Computed values

the transition state in the aqueous cleavage of the Ge-H bond of Ge(SiH3)3-H (a cluster model of SiGe) by F⁻ with NH4⁺, 3 further explicit waters, etchant at 1 mol/L, its parts already together, direct path with no adduct; at this point: Ge-F forms, Ge-H breaks and H transfer
functional: ωB97M-V/SMD//B3LYP-D4
Ge-H Wiberg bond order (bond to the leaving group): 0.26
intrinsic atomic orbital charge on the central Ge: 0.21 e
intrinsic atomic orbital charge on the leaving H: -0.20 e
Ge-F Wiberg bond order (forming bond): 0.36

transition state in the aqueous cleavage of the Ge-H bond of GeH2(GeH3)-H (a cluster model of germanium) by acid hydrolysis with H3O⁺, 3 further explicit waters, etchant at 1 mol/L, direct path with no adduct; at this point: Ge-O forms, Ge-H breaks and 2 H transfers
functional: ωB97M-V/SMD//B3LYP-D4
Ge-H Wiberg bond order (bond to the leaving group): 0.40
intrinsic atomic orbital charge on the central Ge: 0.49 e
intrinsic atomic orbital charge on the leaving H: -0.14 e
Ge-O Wiberg bond order (forming bond): 0.23

transition state in the aqueous cleavage of the Ge-H bond of Ge(GeH3)3-H (a cluster model of germanium) by water (helped by NH3), 3 further explicit waters, etchant at 1 mol/L, direct path with no adduct; at this point: Ge-O forms, Ge-H breaks and H transfer
functional: ωB97M-V/SMD//B3LYP-D4
Ge-H Wiberg bond order (bond to the leaving group): 0.29
intrinsic atomic orbital charge on the central Ge: 0.32 e
intrinsic atomic orbital charge on the leaving H: -0.29 e
Ge-O Wiberg bond order (forming bond): 0.47

transition state in the aqueous cleavage of the Ge-H bond of Ge(GeH3)3-H (a cluster model of germanium) by water (helped by H3PO4), 3 further explicit waters, etchant at 1 mol/L, direct path with no adduct; at this point: Ge-O forms, Ge-H breaks and 3 H transfers
functional: ωB97M-V/SMD//B3LYP-D4
Ge-H Wiberg bond order (bond to the leaving group): 0.40
intrinsic atomic orbital charge on the central Ge: 0.21 e
intrinsic atomic orbital charge on the leaving H: -0.15 e
Ge-O Wiberg bond order (forming bond): 0.21